{"compound": "PdAl4F15", "space_group": "C2/c, #15", "method": "r²SCAN", "remark": "the magnetic order is undecided", "net magnetic moment μ [μ_B/atom]": 0.05}
{"compound": "Pd6InBBi", "space_group": "F-43m, #216", "method": "GGA-PBEsol", "ΔE_f [eV/atom]": -0.37}
{"compound": "Ag4TeO5", "space_group": "C2/c, #15", "method": "r2SCAN+rVV10", "G [GPa]": 13, "Young's modulus E [GPa]": 37}
{"compound": "Ba4SrGe3", "space_group": "I4/mcm", "method": "GGA-PBEsol", "ΔE_f [eV/atom]": -0.56}
{"compound": "rock-salt barium oxide", "method": "r²SCAN", "density [g/cm3]": 5.97, "energy above the lowest-energy combination of other phases [meV atom⁻¹]": -514, "E_coh per atom [eV/atom]": 5.19, "measured": "density 6.02 g/cm³ (halite type), cohesive energy 235 kcal/mol, or 5.095 eV per atom (atomization energy per formula unit)"}
{"compound": "GdMgAlSiN4", "space_group": "I-4, #82", "system": "(1 1 0) facet", "method": "r²SCAN", "remark": "may be polar", "surface energy per unit area [J/m2]": 2.15}
{"compound": "Fe3Al2Si3", "space_group": "P-4n2, #118", "method": "r²SCAN", "largest local moment [Bohr magnetons]": 1.19, "volume magnetization μ_0M [T]": 0.00}
{"compound": "ZnIn4Al2SiP8", "space_group": "P2, #3", "system": "(0 2 1) facet, alternate slab termination", "method": "r2SCAN+rVV10", "remark": "may be polar", "surface energy per unit area [J/m2]": 1.02}
{"compound": "Sc9Hf4Al7C16", "space_group": "R3m, #160", "system": "(0001) facet", "method": "RPBE", "E_ads(C) from RPBE [eV]": 3.00}
{"compound": "Ti2ClF7", "space_group": "C2/c", "method": "r²SCAN", "density [g/cm3]": 2.20, "energy above the lowest-energy combination of other phases [meV atom⁻¹]": 18, "E_coh per atom [eV/atom]": 5.07}
{"compound": "Sr6Ni2AsCl5", "space_group": "I4/mmm", "method": "HSE", "computed band-gap energy [eV]": 0.48}
{"compound": "Na7Mg8CdOF23", "space_group": "P1, #1", "method": "r2SCAN+rVV10", "computed band-gap energy [eV]": 3.82}